First-principles data

orthorhombic W3Ti2Ta3 (space group Immm) / HSE06 / formation energy from the elements: -0.03 eV per atom
tetragonal Rh4SrP3 (space group P4/mmm) / HSE06 (remark: doubtful: it includes the strain energy of another functional's geometry) / formation energy from the elements: -1.08 eV per atom
rhombohedral Zn3PbS3Te (space group R3m) / LDA (remark: doubtful: it includes the strain energy of another functional's geometry) / formation energy from the elements: -0.56 eV per atom
rhombohedral InTiBr6 (space group R-3) / LDA (remark: doubtful: it includes the strain energy of another functional's geometry) / formation energy from the elements: -1.29 eV per atom
BaIrPtO6 (space group P312) / r²SCAN / formation energy from the elements: -1.31 eV per atom
trigonal InCuCo3Sb (space group P3m1) / vdW-DF-cx / formation energy from the elements: 0.19 eV per atom
tetragonal CuAu2Ta (space group P4/mmm) / r²SCAN / formation energy from the elements: -0.06 eV per atom
tetragonal Co4WTi5 (space group P4/mmm) / PBEsol / formation energy from the elements: -0.33 eV per atom
orthorhombic ReTiV2S8 (space group Amm2) / r2SCAN+D3(BJ) (remark: doubtful: a missing or small moment may come from starting with too little spin, or none) / formation energy from the elements: -1.10 eV per atom
monoclinic Ag3Na2KO6 (space group C2/m) / r²SCAN / formation energy from the elements: -0.77 eV per atom
monoclinic MgSbTe2Cl (space group C2/m) / PBEsol / formation energy from the elements: -0.69 eV per atom
orthorhombic Pd5Pt6Si (space group Cmmm) / PET-OMat-S (machine-learned potential) / formation energy from the elements: -0.16 eV per atom
KBa2O6I (space group R-3) / r²SCAN / formation energy from the elements: -2.03 eV per atom
cubic Ir7Ru (space group Fm-3m) / HSE06 (remark: doubtful: it includes the strain energy of another functional's geometry) / formation energy from the elements: -0.03 eV per atom
MoB-type tungsten monoboride / optPBE-vdW / formation energy from the elements: -0.31 eV per atom; vs expt.: formation enthalpy = -71.1 kJ/mol, or -0.368 eV/atom (tetragonal, 298 K)
monoclinic ordered Sb2Se0.5S0.5Te2 (space group Pm) / r2SCAN+rVV10 (remark: doubtful: it includes the strain energy of another functional's geometry) / formation energy from the elements: -0.15 eV per atom
rhombohedral Al5Ga3N7As (space group R3m) / BEEF-vdW (remark: doubtful: it includes the strain energy of another functional's geometry) / formation energy from the elements: -0.75 eV per atom
orthorhombic Cu3SF8 (space group C222) / r²SCAN / formation energy from the elements: -1.35 eV per atom
trigonal ZrVCrN3 (space group P3m1) / OFR2 (remark: doubtful: it includes the strain energy of another functional's geometry) / formation energy from the elements: -1.24 eV per atom
orthorhombic C4H6N2S2Sn (space group Pmmn) / SevenNet-0+D3(BJ) (machine-learned potential) / formation energy from the elements: -0.09 eV per atom
tetragonal ordered CdSn0.5Ge0.5As2 (space group I-42m) / r²SCAN / formation energy from the elements: -0.13 eV per atom
cubic CoK2F6 (space group Fm-3m) / r²SCAN / formation energy from the elements: -2.48 eV per atom
orthorhombic TiMoSe4 (space group Cmmm) / PET-MAD-S 1.6 (machine-learned potential) / formation energy from the elements: -0.72 eV per atom
Nb5CrMn4 (space group P4/mmm) / vdW-DF2 (remark: doubtful: it includes the strain energy of another functional's geometry) / formation energy from the elements: -0.08 eV per atom